KNaTe (F-43m, #216) / PET-MAD-S 1.6+D3(BJ) (machine-learned potential) / energy of mixing from K2Te and Na2Te in the Fm-3m structure: 47.88 meV/atom
ordered K0.5Na1.5Te (P-4m2, #115) / SCAN / energy of mixing from K2Te and Na2Te in the Fm-3m structure: 34.40 meV/atom